First-principles data

HSE06 predicts that a neutral La vacancy in LaAgZn2 (Fm-3m, #225) (32-site supercell) has a density of states within about 0.4 eV of the Fermi level of 0.489 states/eV per atom.

HSE06 predicts that Y3PtGa3 (P-1, #2) has a density of states within about 0.4 eV of the Fermi level of 0.448 states/eV per atom.

r²SCAN predicts that a neutral Ag vacancy in AgCu3 (P4/mmm, #123) (32-site supercell) has a density of states within about 0.4 eV of the Fermi level of 0.286 states/eV per atom.

HISS predicts that a neutral Pd vacancy (12-fold site) in CrPd5P (P4/mmm, #123) (28-site supercell) has a density of states within about 0.4 eV of the Fermi level of 0.248 states/eV per atom, a spin polarisation near the Fermi level of 25.58 %, a net spin moment of the cell of 14.93 μB and a largest spin moment on one atom of 3.595 μB.

r²SCAN+rVV10 gives B20 nickel monosilicide a density of states within about 0.4 eV of the Fermi level of 0.326 states/eV per atom.

HSE06 gives InCr4CoSe8 (I-4m2, #119) a density of states within about 0.4 eV of the Fermi level of 0.256 states/eV per atom, a spin polarisation near the Fermi level of 89.74 % and a largest spin moment on one atom of 3.271 μB.

WC gives Ba4Mg2RhCu (P-6m2, #187) a density of states within about 0.4 eV of the Fermi level of 0.676 states/eV per atom.

r²SCAN gives a Mo-on-Al substitution (site 1 of 3) in ZrGa2-type TiAl2 (1/24 substitution) a density of states within about 0.4 eV of the Fermi level of 0.486 states/eV per atom.

SG4 predicts that a neutral Ge-on-Si antisite (site 5 of 7) in GeSi7C7Sn (Cm, #8) (48-site supercell) has a density of states within about 0.4 eV of the Fermi level of 0.078 states/eV per atom.

r²SCAN predicts that a Ni-on-Pd substitution (next to 6 Sn and 3 Y) in YPdSn (P31m, #157) (1/9 substitution) has a density of states within about 0.4 eV of the Fermi level of 0.373 states/eV per atom.

HSE06 predicts that a Ta-on-In substitution in Bi2Te3-type diindium tritelluride (with 7.14% tantalum) has a density of states within about 0.4 eV of the Fermi level of 0.158 states/eV per atom.

r²SCAN predicts that a Ge-on-Au substitution in NbAu2 (P6/mmm, #191) (1/18 substitution) has a density of states within about 0.4 eV of the Fermi level of 0.534 states/eV per atom.

GGA-PBEsol predicts that Mn6GeSi (P4/mmm, #123) has a density of states within about 0.4 eV of the Fermi level of 1.133 states/eV per atom, a spin polarisation near the Fermi level of 49.86 % and a largest spin moment on one atom of 1.760 μB.

r²SCAN predicts that Co substituting for Cu (site 2 of 3) in Pd4NiCu3 (P4/mmm) (1 in 12) has a density of states within about 0.4 eV of the Fermi level of 0.671 states/eV per atom, a spin polarisation near the Fermi level of -51.42 %, a net spin moment of the cell of 8.836 μB and a largest spin moment on one atom of 2.332 μB.

HSE06 gives a Hf-on-vanadium substitution in L10 VRh (1/16 substitution) a density of states within about 0.4 eV of the Fermi level of 0.750 states/eV per atom.

HISS predicts that an O-on-N substitution (site 3 of 3) in Hf2MoN3 (P-6m2, #187) (1/24 substitution) has a density of states within about 0.4 eV of the Fermi level of 0.353 states/eV per atom.

GGA-PBEsol predicts that a neutral Co vacancy (site 1 of 2) in Co4B3 (C2/c, #15) (42-site supercell) has a density of states within about 0.4 eV of the Fermi level of 0.974 states/eV per atom, a spin polarisation near the Fermi level of -16.94 %, a net spin moment of the cell of 5.181 μB and a largest spin moment on one atom of 0.445 μB.

GGA-PBEsol predicts that an Ag-on-Pd substitution in SrPdSi (P213, #198) (1/16 substitution) has a density of states within about 0.4 eV of the Fermi level of 0.332 states/eV per atom.

HSE12 predicts that a Mg-on-In substitution (next to 4 In and 8 Zr) in Zr5In3 (Cmmm, #65) (with 8.33% magnesium) has a density of states within about 0.4 eV of the Fermi level of 0.589 states/eV per atom.

r²SCAN+SOC gives a Ti-on-Hf substitution in Hf3VC4 (Pm-3m, #221) (1/12 substitution) a density of states within about 0.4 eV of the Fermi level of 0.330 states/eV per atom.

r²SCAN predicts that Mg5Zn3 (P63/mcm, #193) has a density of states within about 0.4 eV of the Fermi level of 0.327 states/eV per atom.

r²SCAN+SOC gives a La-on-Y substitution in Y2Pt2Bi (P4/mbm, #127) (1/12 substitution) a density of states within about 0.4 eV of the Fermi level of 0.417 states/eV per atom.

rev-vdW-DF2 gives a neutral Pt vacancy (next to 2 Mg, 8 Pt and 2 Sn) in MgPt6Sn (P4/mmm, #123) (32-site supercell) a density of states within about 0.4 eV of the Fermi level of 0.628 states/eV per atom.

HSE12 predicts that a Ge-on-Tl substitution (8-fold site) in shandite-type Pd3Tl2S2 (1/8 substitution) has a density of states within about 0.4 eV of the Fermi level of 0.339 states/eV per atom.

HSE06 predicts that a neutral La vacancy in La2Cr2CSi2 (I4/mmm) (35-atom cell) has a density of states within about 0.4 eV of the Fermi level of 0.326 states/eV per atom.

HSE06 predicts that a Re-on-Si substitution in Cr3Si-type trimolybdenum silicide (1/8 substitution) has a density of states within about 0.4 eV of the Fermi level of 0.490 states/eV per atom.

WC predicts that La2ZnGa3Al4 (P-4m2, #115) has a density of states within about 0.4 eV of the Fermi level of 0.409 states/eV per atom.

LDA gives a neutral Cu-on-Zn antisite (site 1 of 3) in MgLa2Cu3Zn4 (P-4m2) (40-atom cell) a density of states within about 0.4 eV of the Fermi level of 0.706 states/eV per atom.

HISS predicts that a Sr-on-Ba substitution in Ba2Zn2SiSn (P-6m2, #187) (1/8 substitution) has a density of states within about 0.4 eV of the Fermi level of 0.222 states/eV per atom.

vdW-DF-cx predicts that a Br-on-O substitution in pyrite-type iridium dioxide (with 12.5% bromine) has a density of states within about 0.4 eV of the Fermi level of 0.631 states/eV per atom.

vdW-DF-cx gives Re substituting for Ta in C40 TaSi2 (P6422) (1 in 18) a density of states within about 0.4 eV of the Fermi level of 0.289 states/eV per atom.

LDA gives Hg substituting for Zn in Au7Zn (Fm-3m) (1 in 4) a density of states within about 0.4 eV of the Fermi level of 0.317 states/eV per atom.